Compound, System, Method, Remark, Distance from the attacked Si to the leaving O [Å], Distance from the attacked Si to the molecule's F [Å], Distance from the molecule's F to the transferred H [Å], Distance from the leaving O to the transferred H [Å]
"a-SiO2 (normal density, bond-switching model)", "reaction Si-O + HF → Si-F + H-O of one molecule with one Si-O bond, unreacted molecule beside one Si–O bond (1.62 Å, chosen for a low saddle-point energy), Si under attack 4-fold coordinated by O, leaving O 2-fold by Si at 122° to the bond", r²SCAN+rVV10, the glass is a bond-switching model, 1.63, 2.94, 0.95, 2.19